First-principles data

r²SCAN run on InGaZnO4 (amorphous, quench rate = 3 K/ps), O atom (bonded to 2 In and 2 Ga; to 2 In and 1 Ga without the defect; 2.84 Å from the defect) at interstitial H (charge -1; as a hydroxyl; nearest metals Ga at 2.4 Å, In at 2.5 Å, Zn at 2.6 Å, In at 2.6 Å and Ga at 3.5 Å) (remark: not checked against measurements; a learned potential made the glass; metals trap two of the electrons, and in HSE06 such forms are almost never as stable as charge +1; includes a lasting rearrangement of the glass; without the cell's charged background, about 0.2 eV higher per unit of positive charge; with the core hole its sign may differ) finished: initial-state O 1s binding-energy shift (relative to its element's mean in the defect-free film) = 0.47 eV, initial-state O 1s binding-energy shift (relative to the same atom without the defect) = 0.68 eV